With a collision-limit estimate on PBE0-D3(BJ), we obtain for the gas-phase reaction LaCp3(AsH3) → LaCp3 + AsH3 (remark: not checked against measurements) a log10 of the upper limit to the high-pressure-limit rate constant (s⁻¹) at 200 °C of 12.4.

Calculations on an O atom (bonded to 1 In, 1 Ga and 1 Zn; 3.62 Å from the defect) at an O vacancy holding one H (charge +1; as H on metal; the missing O was bonded to 3 In; nearest metals In at 2.2 Å, In at 2.2 Å, In at 3.0 Å, Zn at 3.2 Å and In at 3.7 Å) in amorphous InGaZnO4 of low density (4.75 g/cm³) with DFT-r2SCAN (remark: not checked against measurements; a learned potential made the glass; without the cell's charged background, about 0.2 eV higher per unit of positive charge; with the core hole its sign may differ) yield an O 1s XPS binding energy shift (initial-state approximation) referenced to the mean of all O sites in the defect-free film of 0.41 eV and an initial-state O 1s core-level binding energy shift relative to the same atom in the defect-free structure of 0.07 eV.

Calculations on a surface In atom (bonded to 5 O, and to O of the adsorbate; 1.7 Å below the adsorbate-free surface's top heavy atom; one of 2 alike) beside the adsorbed product of the step O-H* + MoO2Cl2 → O-MoO2Cl* + HCl on hydroxylated (111)-oriented slab of bixbyite In2O3 with 3.4 bridged OH groups per nm² (adsorbed at an areal density of 0.56/nm²) with r2SCAN ΔSCF on r2SCAN+rVV10 geometries (remark: its lab check passed, but had no case like this; its calibration, in a metal, may not carry over; the product may have lower forms) yield an In 3d5/2 binding energy (referenced to the vacuum level of the adsorbate-free surface, calibrated to one measured line) of 448.57 eV.

Calculations on an O vacancy with added 2 H near the interface of amorphous HfO2 on monolayer WSe2 (2.0 Å into the amorphous HfO2 from interface 1) with TASK (remark: one site in one model; the same calculation in HSE06 missed its lab check) yield an energy separation from the monolayer WSe2 VBM up to the (+2/0) transition level of 1.06 eV.

With HSE06 on r2SCAN geometries, we obtain for an O atom (bonded to 3 In and 1 Zn; 2.83 Å from the defect) at an O vacancy holding one H (charge +1; as H on metal; the missing O was bonded to 4 In; nearest metals In at 2.1 Å, In at 2.1 Å, In at 2.4 Å, In at 2.5 Å and In at 3.6 Å) in amorphous In-Zn oxide (In:Zn = 1:1) (remark: such values missed their lab check; a learned potential made the glass) a ¹⁷O quadrupole coupling constant (C_Q) of 2.10 MHz.

Calculations on the gas-phase dissociative electron attachment e⁻ + TaCl4(OSiMe3) → TaCl4⁻ + OSiMe3 with PBE0-D3(BJ)//ωB97X-D3(BJ) (remark: not checked against measurements; a ground state's spin is unsure) yield a minimum energy thermochemically required for the reaction at 0 K of 3.03 eV.

Calculations on C on O's site in a stack of amorphous SiO2 between TaN(001) electrodes with 4.0 more O per nm² (2.3 Å from the electrode's outer plane at interface 1, at a site bonded to 1 Si + 1 Ta, 8.0×10¹³ per cm²) with LAK (remark: one site in one model; not checked against measurements) yield an E_form at the electrode EF vs. graphite and molecular O2 of 6.17 eV.

Calculations on N2O adsorbed on W(110) with RPBE//rev-vdW-DF2 (remark: the same calculation in rev-vdW-DF2 missed its lab check on binding energies; some starts fell apart, so it may be short-lived) yield an adsorption free energy in the harmonic approximation at 200 °C and 10 Pa of 0.82 eV, an adsorption free energy in the harmonic approximation at 300 °C and 10 Pa of 1.03 eV and an adsorption free energy in the harmonic approximation at 400 °C and 10 Pa of 1.25 eV.

Calculations on the reaction Hf-O + NH3 → Hf-NH2 + H-O of one molecule with one Hf-O bond in HfSiO4 (amorphous) (single site chosen for a low-energy TS and product: bond length 1.97 Å, Hf under attack bound to 6 O, departing O bound to 2 Hf with a bond angle of 107°) with r2SCAN on r2SCAN+rVV10 geometries (remark: the same calculation in r2SCAN+rVV10 missed its lab check on reaction energies; a learned potential made the glass; other bonds change too; the search is unsure in glasses with a metal; the attacked bond doesn't fully break) yield a reaction energy ΔE referenced to the isolated molecule and the bare glass, negative if favorable of -0.80 eV.

Calculations on the aqueous equilibrium [Bi(NH3)3(H2O)3]³⁺ + NH3 + H2O ⇌ [Bi(NH3)4(H2O)4]³⁺ with DLPNO-CCSD(T)/CBS//B3LYP-D4 plus ωB97M-V/SMD solvation with no outer waters (remark: the same calculation in ωB97M-V/SMD missed its lab check; the method's mean absolute error on like measurements is 9.5 log units) yield a log stability constant (log₁₀ K) at 25 °C of 1.4.

Calculations on Pd5ZnP [P4/mmm] ((100) top surface, current along [010], single crystal with fully diffuse surfaces) with r2SCAN + a Boltzmann size-effect model (remark: not checked against measurements; its bulk resistivity comes from a calculation that missed its lab check) yield a line resistivity at 295 K (5 nm CD, aspect ratio 1) of 42.1 μΩ cm, a line resistivity at 295 K (10 nm CD, aspect ratio 1) of 27.3 μΩ cm and a line resistivity at 295 K (20 nm CD, aspect ratio 1) of 19.8 μΩ cm.

Calculations on a pair of neutral Be and Ni atoms in vacuum (lowest state found, impact parameter b = 0, vs. Ecm) with scalar-relativistic Hartree-Fock (remark: not checked against measurements) yield a closest-approach distance at 3000 eV of 0.1771 angstrom.

Calculations on an isolated pair of neutral Cr and Ba atoms (lowest electronic state found, spin-unrestricted) with scalar-relativistic ωB97M-V (remark: unlike r2SCAN's) yield an excess of α over β electrons at an interatomic distance of 1.3 Å of 2, an excess of α over β electrons at an interatomic distance of 1.4 Å of 2, an excess of α over β electrons at an interatomic distance of 1.5 Å of 2, an excess of α over β electrons at an interatomic distance of 1.6 Å of 2 and an excess of α over β electrons at an interatomic distance of 2.6 Å of 6.

With RPBE//r2SCAN+rVV10, we obtain for the etch step (*Si)SiCl3 + HCl(g) → *SiH + SiCl4(g) (HCl breaking the last Si-Si back bond; once the site has reacted with 2 HCl) on Si(100)-(2×1):Cl with one Cl on each dimer atom (1.18 nm² surface cell) (remark: not checked against measurements; includes the strain of a crowded layer; other bonds change too) a ΔE (separated reactants → separated products) of -2.84 eV, a final-state energy before desorption, relative to the separated reactants of -2.54 eV and an E_des of the gaseous product of -0.31 eV.

With DFT-HSE06, we obtain for HfO2:In (12.5 cat%) in the monoclinic P21/c phase with compensating V_O on 3.12% of sites (zero stress, one Hf28In4O62 special quasirandom structure (SQS)) (remark: not checked against measurements) a mean high-frequency relative permittivity of 4.18.

Calculations on the reaction RuO4 → RuO3* + O* (dissociative adsorption) on bare TiN(100) (1.16 nm² cell) with RPBE//r2SCAN+rVV10 (remark: r2SCAN+rVV10 missed its lab check on barriers; a higher saddle may lie on the way; other bonds change too; the saddle covers only a later part of the step) yield an activation energy from the start of the reaction path of 1.79 eV, a relative energy of the transition state (zero = separated reactants) of -4.18 eV and a reverse reaction barrier of 1.15 eV.

With RPBE on r2SCAN+rVV10 geometries, we obtain for Fe adatom on a free-standing h-BN monolayer with a 21.8° 5-7 grain boundary with N-N bonds (remark: the same calculation in r2SCAN+rVV10 missed its lab check) a binding energy at the most stable site, relative to the free atom (positive = bound) of 1.47 eV, an energy of the transition state for crossing the sheet, with the free atom as zero of 0.97 eV, an energy at the most stable site relative to an adatom on the pristine sheet of -1.62 eV and a transition-state energy for passing through the sheet, relative to an adatom on the pristine sheet of 0.82 eV.

Calculations on wurtzite GaN with Ca on 8.33% of the cation sites and Ti on 8.33% of the cation sites (stress-free, one quasi-random Ga40Ca4Ti4N48 cell, single domain) with r2SCAN+rVV10 (remark: not checked against measurements) yield a second-order elastic constant C11 of 305 GPa, a second-order elastic constant C12 of 134 GPa, a second-order elastic constant C13 of 108 GPa, a second-order elastic constant C33 of 307 GPa and a second-order elastic constant C44 of 80 GPa.

With LC-ωPBE-D3(BJ)/SMD//B3LYP-D4, we obtain for the aqueous cleavage of the B-N bond of B(OH)2-NHBH2 (a cluster model of boron nitride) by HF (explicit solvation by 3 further H2O, 1 mol dm⁻³ etchant, by an associative mechanism) (remark: this method missed its lab check; in ωB97M-V/SMD it lies below a neighboring minimum, so is no barrier from that side) a Gibbs energy ΔG of the B–N bond-breaking transition state TS3 at 25 °C referenced to infinitely separated reactants of 45.6 kJ/mol.

With transition-state theory on ωB97M-V//r2SCAN+rVV10, we obtain for the reaction HfCl4 → HfCl3* + Cl* at a full inhibitor layer of butanethiol (bound by BuSH → C4H9S* + H*; 0.7 per nm²) on dehydrated a-SiO2 (1.4 free OH nm⁻², strained and exposed Si) (1.45 nm² surface unit cell, gas-phase pressure of 10 Pa) (remark: not checked against measurements; from a constrained structure, not a true saddle; one patch of a glass that a learned potential made; the slab has a lower form; with estimated vibrations) a log k (base 10, k in s⁻¹) for the surface reaction from the adsorbed state at 250 °C of 10.7.

With RPBE-D3//r2SCAN+rVV10, we obtain for ZnEt2 adsorbed on bare GaAs(110) (coverage 0.74 per nm², reacted: split into ZnC2H5 (on As) and C2H5 (on Ga), 1 Zn-C bond opened) (remark: the same calculation in r2SCAN+rVV10 missed its lab check; other products may be lower) an adsorption energy with surface reaction, referenced to the gas-phase molecule (exothermic negative) of -1.42 eV.

Calculations on interstitial Ta in monoclinic HfO2 [P21/c] (net spin 1 μB at charge +4 and 0 μB at charge +3) with HISS + one-dimensional multiphonon theory with HSE06 coupling (remark: the spin is unsure; an unsure charge correction; other routes probably dominate; such values missed their lab check badly, and real capture can be far faster) yield a σn (direct multiphonon, 300 K, q = +4) of 4.9e-24 cm².

With PBE0-D3(BJ)/SMD//B3LYP-D4, we obtain for HBr attack on a TaO(OH)2-OTaO(OH)2 cluster representing Ta2O5 with Ta–O bond rupture in aqueous medium (3 more waters included explicitly, 1 mol dm⁻³ etchant with its components already associated, metal first takes up the new ligand) (remark: this method missed its lab check; the change with temperature is unreliable; the metal has fewer neighbors than in many solids, so may react far more easily than its film; the metal may hold too few waters; ωB97M-V's barriers on metals are below measured ones; forms with a further bridge, which can be much lower, were left out) a log10 of the reaction rate per bond in 1/s from the Eyring equation at 80 °C with the preassociated etchant complex at 1 M of 4.4.

With DFT-r2SCAN, we obtain for 4H-SiC (P63mc) doped with 3.8×10²⁰ cm⁻³ Ga (0.781% of the Si sublattice) (r2SCAN cell dimensions of the dopant-free crystal, periodic neutral dopants, h site 4-fold coordinated by C, local point group 3m, spin-orbit effects excluded) (remark: the same calculation in HSE06 missed its lab check; another form is close in energy, and other methods may prefer it; the mass is rough, as the band is strongly mixed) a m*h,opt of 1.22 m0 and an unscreened plasma frequency of 0.654 eV.

Calculations on a single Rh adatom on a pseudomorphic Co overlayer two atomic layers thick on Rh(111) with transition-state theory on RPBE (remark: not checked against measurements; it's partly embedded in the top layer; the added element's arrangement is assumed; the prefactor is assumed, and may be tenfold off) yield an exchange rate per path with a surface atom at 25 °C of 250 s⁻¹, an exchange rate per path with a surface atom at 100 °C of 38000 s⁻¹, an exchange rate per path with a surface atom at 250 °C of 1.3e+07 s⁻¹ and an exchange rate per path with a surface atom at 400 °C of 3.5e+08 s⁻¹.

Calculations on bis(ethylcyclopentadienyl)ruthenium adsorbed on a full inhibitor layer of 3-hexyne (bound by hexyne + H* → C6H11*; 2.7 per nm²) on amorphous TiO2 surface bearing 4.1 OH groups per nm² (1.46 nm² supercell) with transition-state theory on rev-vdW-DF2//r2SCAN+rVV10 (remark: not checked against measurements; one patch of a glass that a learned potential made; with estimated vibrations) yield a log10 k_des (k_des in s⁻¹) for desorption of the intact molecule at 150 °C of 12.6.

With optB88-vdW//r2SCAN+rVV10, we obtain for the reaction MoCl5 → MoCl4* + Cl* at a full inhibitor layer of acetylacetone (enol) (bound by Hacac + OH* → C5H7O2* + H2O; 3.1 per nm²), less one molecule per cell, on amorphous Ta2O5 surface bearing 4.7 OH groups per nm² (1.27 nm² supercell) (remark: not checked against measurements; from a constrained structure, not a true saddle; one patch of a glass that a learned potential made; the reference layer relaxed to a lower form; the slab has a lower form) a ΔETS (vs. separated reactants) of -0.96 eV and an activation barrier relative to the adsorbed state of 0.59 eV.

Calculations on a P-for-Si substitution (P_Si) in WSi2 (tungsten silicide) [I4/mmm] with DFT-PBEsol (remark: not checked against measurements) yield a formation energy relative to the most stable P site in the extreme W-rich limit, where a native defect has zero formation energy of 0.00 eV, a formation energy relative to the most stable P site in the extreme Si-rich limit, where a native defect has zero formation energy of 0.00 eV and a relative formation energy of P (most stable site = 0) at chemical potentials midway between the two limits of 0.00 eV.

Calculations on the second activated complex formed as water breaks the Si–O bond of Si(OH)3-OSi(OH)3 (a cluster mimicking SiO2) in an aqueous medium (no further explicit waters, etchant at 1 mol/L, associative path; at this point: Si-O breaks and H transfer) with B3LYP-D4/C-PCM yield a r(Si–O_leaving) of 2.299 angstrom and a magnitude of the imaginary wavenumber of 186 1/cm.

With rev-vdW-DF2, we obtain for Co(CO)3(NO) adsorbed on Ru(0001), with a quarter layer of O in hcp hollows (2×2) (coverage 0.99 per nm², intact) (remark: not checked against measurements) an adsorption energy, negative when adsorption is favourable of -3.10 eV.

Calculations on the gas-phase reaction BMe2(NiPr2) → BMe2 + NiPr2 with PBE0-D3(BJ) yield a length of the B-N bond to the dissociating ligand before dissociation of 1.407 angstrom, an overall Wiberg-Mayer bond order between the leaving ligand and the rest of the complex of 1.36, a relaxed stretching force constant of the bond being broken of 603 N/m, a Bader charge of the leaving ligand in the reactant of -0.71 e and a non-ZPE-corrected dissociation energy to fragments in their unrelaxed geometries of 536 kJ/mol.

With transition-state theory with Eckart tunneling on ωB97M-V//ωB97X-D3(BJ), we obtain for the gas-phase silylation ScCl3 + SiH4 → Sc(SiH3)Cl2 + HCl (remark: not checked against measurements; in ωB97M-V at 300 °C it's limited by the products' separation, so only an upper bound) a log10 rate constant (cm3 molecule-1 s-1, 100 °C, high-P limit) of -38.9, a log10 rate constant (cm3 molecule-1 s-1, 200 °C, high-P limit) of -32.4, a log10 rate constant (cm3 molecule-1 s-1, 300 °C, high-P limit) of -28.1 and a log10 rate constant (cm3 molecule-1 s-1, 400 °C, high-P limit) of -25.2.